Task: estimate the r2SCAN result for Ag$_{i}$ diffusion in ordered crystalline IGZO (1+ charge state).
Answer: migration energy along [0 1 0] 0.38 eV, upper limit of the migration energy within the (0 0 1) plane 0.54 eV and activation barrier for 3D migration (upper bound) 3.19 eV

Task: estimate the HSE06 result for Sb$_{i}$ diffusion in 4H-silicon carbide (3+ charge state) (remark: this method missed its lab check).
Answer: migration barrier in the (0 0 1) plane 3.90 eV

Q: What does RPA+ on r2SCAN's orbitals give for H$_{i}$ diffusion in β-silicon nitride (1- charge state) (remark: this method missed its lab check)?
A: The migration energy along the [0 0 1] direction is 0.62 eV.

Task: estimate the HSE06 result for W$_{i}$ diffusion in tetragonal tin monoxide (2+ charge state, unpaired electrons: 2) (remark: The search reached its limit of time before it had tried every likely hop, so a lower path is likelier than usual; r2SCAN's barrier changed by +0.36 eV from the smaller supercell to the larger, so it may not be converged in the cell's size; If the spin changes on the way, to 0 unpaired electrons, the barrier in r2SCAN could be as low as 2.15 eV; If the spin changes on the way, to 0 unpaired electrons, the barrier in HSE06 could be as low as 2.08 eV).
Answer: migration barrier in the (0 0 1) plane 2.47 eV

Task: estimate the HSE06 result for diffusion of Al-site Ge via Al vacancies in θ-alumina (2- charge state).
Answer: migration energy along [0 1 0] 3.17 eV and energy of the highest-lying transition state in which the impurity atom moves 3.17 eV

Q: What does RPA+ on HSE06's orbitals give for O$_{i}$ diffusion in orthorhombic yttrium fluoride (2- charge state) (remark: this method missed its lab check)?
A: The migration barrier in the (1 0 0) plane is 1.03 eV.

Q: What does r2SCAN give for Li$_{i}$ diffusion in cuprite cuprous oxide (1+ charge state)?
A: The migration energy (E$_m$) for three-dimensional transport is 0.10 eV.

Q: What does r2SCAN give for Au$_{i}$ diffusion in zinc-blende indium phosphide (1+ charge state)?
A: The migration energy barrier for 3D percolation is 0.66 eV.

Task: estimate the CCSD(T) embedded in RPA+ result for H diffusion via vacancies in rock-salt sodium hydride (1+ charge state).
Answer: migration energy for a single jump over the shortest distance (3.39 Å) 0.50 eV

Q: What does RPA+ on HSE06's orbitals give for diffusion of O-site C via O vacancies in bixbyite indium oxide (neutral charge state) (remark: r2SCAN's barrier changed by -0.36 eV from the smaller supercell to the larger, so it may not be converged in the cell's size; this method missed its lab check)?
A: The migration energy (at least along the [1 1 1] direction) is 2.01 eV.

Q: What does HSE06 give for diffusion of O-site C via O vacancies in rhombohedral lithium tantalate (neutral charge state) (remark: The lowest form's or the saddle's largest moves, in the smaller cell and then in HSE06, add up to over 0.8 Å, so HSE06's value is less sure)?
A: The migration barrier in the (0 0 1) plane is 2.07 eV and the energy of the highest-lying transition state in which the impurity atom moves is 1.99 eV.

Task: estimate the r2SCAN result for H$_{i}$ diffusion in rutile titanium dioxide (1+ charge state) (remark: The test that the top is a first-order saddle didn't settle; this method missed its lab check).
Answer: migration energy along the [0 0 1] direction 0.69 eV

Q: What does HSE06 give for Mg migration by the interstitial mechanism in ZnO [P63mc] (wurtzite, charge +2)?
A: The migration barrier in the (0 0 1) plane is 0.97 eV.

Task: estimate the r2SCAN+rVV10 on a learned potential's paths result for Te migration by the vacancy mechanism in hexagonal GeSb2Te4 [R-3m] (charge: -2, path: the easiest).
Answer: barrier height for migration 1.14 eV

Task: estimate the HSE06 result for Ti$_{i}$ diffusion in zinc-blende aluminum arsenide (1+ charge state, unpaired electrons: 3).
Answer: migration energy barrier for 3D percolation 1.98 eV

Q: What does r2SCAN+rVV10 on a learned potential's paths give for Ag$_{i}$ diffusion in BaTbAgTe$_3$ [Cmcm] (ion charge: 1, path: the easiest)?
A: The barrier height for migration is 0.72 eV.

Task: estimate the r2SCAN result for B migration by the vacancy mechanism in C [Fd-3m] (diamond-cubic, on C's site, paired with a vacancy of C, charge -1, unpaired electrons: 2).
Answer: migration energy (E$_m$) for three-dimensional transport 4.28 eV and energy of the highest-lying transition state in which the impurity atom moves 1.69 eV

Task: estimate the RPA+ on HSE06's orbitals result for Sn$_{i}$ diffusion in diamond-cubic silicon (2+ charge state) (remark: In earlier runs, with structures that HSE06 relaxed itself, its barrier was 1.37 eV, so r2SCAN's may not suit this or the later methods; The program warned of gap_may_close).
Answer: migration energy barrier for 3D percolation 1.09 eV

Q: What does r2SCAN on a learned potential's paths give for O diffusion via vacancies in alpha-lead dioxide (path: the easiest)?
A: The barrier height for migration is 0.77 eV.

Q: What does r2SCAN give for Ag$_{i}$ diffusion in rhombohedral lanthanum aluminate (2+ charge state, unpaired electrons: 1)?
A: The migration energy (E$_m$) for three-dimensional transport is 1.87 eV.

Q: What does r2SCAN on a learned potential's paths give for S diffusion via vacancies in Sc$_2$SbS [Pnma] (path: the easiest)?
A: The barrier height for migration is 2.75 eV.

Task: estimate the CCSD(T) embedded in RPA+ result for Li$_{i}$ diffusion in bulk 2H-tungsten disulfide (1+ charge state) (remark: The program warned of gap_may_close; this method missed its lab check).
Answer: migration barrier in the (0 0 1) plane 0.57 eV

Task: estimate the r2SCAN result for Hf migration by the interstitial mechanism in ZrSiO4 [I41/amd] (zircon-type, charge +4).
Answer: migration energy along [0 0 1] 1.20 eV and activation barrier for 3D migration (upper bound) 2.17 eV

Task: estimate the HSE06 result for Cu$_{i}$ diffusion in diamond-cubic germanium (1+ charge state) (remark: The lowest form's or the saddle's largest moves, in the smaller cell and then in HSE06, add up to over 0.8 Å, so HSE06's value is less sure).
Answer: migration energy (E$_m$) for three-dimensional transport 0.03 eV

Task: estimate the HSE06 result for Sn$_{i}$ diffusion in rutile germanium dioxide (4+ charge state).
Answer: migration energy along [0 1 0] 2.33 eV

Task: estimate the CCSD(T) embedded in RPA+ result for Al$_{i}$ diffusion in bulk 2H-molybdenum disulfide (1+ charge state) (remark: The program warned of gap_may_close; The program warned of embedding_orbital_count_uncertain and gap_may_close; this method missed its lab check).
Answer: migration barrier in the (0 0 1) plane 1.32 eV

Q: What does CCSD(T) embedded in RPA+ give for C migration by the interstitial mechanism in SrTiO3 (tetragonal, charge +4) (remark: r2SCAN's value in the smaller cell, where this and the later corrections are taken, differs from the larger cell's by 0.23 eV; this method missed its lab check)?
A: The migration energy barrier for 3D percolation is 2.23 eV.

Q: What does RPA+ on r2SCAN's orbitals give for Be$_{i}$ diffusion in wurtzite aluminum nitride (2+ charge state) (remark: The lowest form's or the saddle's largest moves, in the smaller cell and then in HSE06, add up to over 0.8 Å, so HSE06's value is less sure; this method missed its lab check)?
A: The migration barrier in the (0 0 1) plane is 0.94 eV.

Task: estimate the RPA+ on HSE06's orbitals result for Ga migration by the vacancy mechanism in ZnTe (zinc-blende, on Zn's site, paired with a vacancy of Zn, charge -1) (remark: this method missed its lab check).
Answer: migration energy barrier for 3D percolation 1.68 eV

Task: estimate the r2SCAN on a learned potential's paths result for Tm diffusion via vacancies in TmIrSn [P$\bar{6}$2m] (path: the easiest).
Answer: barrier height for migration 2.41 eV

Task: estimate the RPA+ on HSE06's orbitals result for Cl$_{i}$ diffusion in β-gallium oxide (1+ charge state) (remark: this method missed its lab check).
Answer: migration energy along the [0 1 0] direction 0.34 eV

Task: estimate the HSE06 result for Fe migration by the vacancy mechanism in GaN [P63mc] (wurtzite, on Ga's site, paired with a vacancy of Ga, charge -3, unpaired electrons: 5).
Answer: migration barrier in the (0 0 1) plane 2.16 eV and energy of the highest-lying transition state in which the impurity atom moves 1.44 eV